{"compound": "Ba₃SrO₄", "space_group": "#221", "system": "temperature: 300", "method": "PET-MAD, anharmonic (SCPH), on a structure that the potential relaxed and DFT didn't", "anharmonicity σ, without zero-point motion, at 300 K by SCPH in a learned potential": 0.36}